Computed values

r²SCAN gives LaNi2Al3 (Cmcm) a L* of 78, a CIE a* of -5, a CIELAB b* of 3 and a CIELAB chroma of 6.
r²SCAN gives Y4Ir7Sn6 (Im-3m) a L* of 78, a CIE a* of 0.00, a CIELAB b* of 3 and a CIELAB chroma of 3.
r²SCAN predicts that Hf2TiRh3 (P-3m1) has a L* of 65, a CIE a* of 7, a CIELAB b* of -3 and a CIELAB chroma of 8.
r2SCAN+U predicts that SrAg3Co4O12 (Im-3) has a L* of 67, a CIE a* of -4, a CIELAB b* of 4 and a CIELAB chroma of 6.
r²SCAN gives Nb3Ru3Ge2Si (P31m) a L* of 81, a CIE a* of -4, a CIELAB b* of 2 and a CIELAB chroma of 5.
r²SCAN predicts that La4AuZn3 (P4/mmm) has a L* of 83, a CIE a* of -5, a CIELAB b* of 0.00 and a CIELAB chroma of 5.
r²SCAN predicts that HfRuRhZn (Pmmm) has a L* of 76, a CIE a* of -5, a CIELAB b* of 1 and a CIELAB chroma of 6.
r²SCAN predicts that Mg2Pd5Al (Pbam) has a L* of 84, a CIE a* of 2, a CIELAB b* of 5 and a CIELAB chroma of 5.
r²SCAN predicts that LaZnSnH (P4/nmm) has a L* of 78, a CIE a* of 0.00, a CIELAB b* of -3 and a CIELAB chroma of 3.
r²SCAN gives CuAg2Au8 (C2/m) a L* of 85, a CIE a* of 8, a CIELAB b* of 20 and a CIELAB chroma of 22.
r²SCAN predicts that ZrPd2Pt5 (Fmmm) has a L* of 86, a CIE a* of -2, a CIELAB b* of 3 and a CIELAB chroma of 4.
r²SCAN predicts that CaRuSb (P4/nmm) has a L* of 70, a CIE a* of -2, a CIELAB b* of -7 and a CIELAB chroma of 8.
r²SCAN predicts that RhPtSi (F-43m) has a L* of 82, a CIE a* of -4, a CIELAB b* of 1 and a CIELAB chroma of 4.
r²SCAN predicts that Sr3Rh2Cu (R-3c) has a L* of 74, a CIE a* of 0.00, a CIELAB b* of 4 and a CIELAB chroma of 4.
r²SCAN predicts that CaHfAs2 (R-3m) has a L* of 73, a CIE a* of -5, a CIELAB b* of 19 and a CIELAB chroma of 20.
r²SCAN predicts that Fe2Rh (P4/mmm) has a L* of 80, a CIE a* of -2, a CIELAB b* of -2 and a CIELAB chroma of 3.
r²SCAN gives titanium monoselenide (TiSe) (Pnma) a L* of 74, a CIE a* of -3, a CIELAB b* of 11 and a CIELAB chroma of 11.
r²SCAN gives BaGa2Sn6 (P4/mmm) a L* of 90, a CIE a* of -1, a CIELAB b* of 1 and a CIELAB chroma of 1.
r²SCAN gives ScZrSe2 (Imm2) a L* of 69, a CIE a* of 0.00, a CIELAB b* of 9 and a CIELAB chroma of 9.
r2SCAN+U gives cubic BaFeO3 (Pm-3m) a L* of 57, a CIE a* of 11, a CIELAB b* of -16 and a CIELAB chroma of 19.
r²SCAN predicts that MgNi5B2 (Immm) has a L* of 82, a CIE a* of 0.00, a CIELAB b* of 9 and a CIELAB chroma of 9.
r²SCAN predicts that PdAuSi (F-43m) has a L* of 90, a CIE a* of 2, a CIELAB b* of 26 and a CIELAB chroma of 26.
r²SCAN gives La3Ni (Pnma) a L* of 84, a CIE a* of -1, a CIELAB b* of 3 and a CIELAB chroma of 3.
r²SCAN gives Ti4Ga5Al (P4/m) a L* of 76, a CIE a* of 2, a CIELAB b* of 1 and a CIELAB chroma of 2.